Ti₃SrBa₂O₉ (Cm, #8)
functional: SevenNet-l3i5 (machine-learned potential)
volume: 13.1 Å³ per atom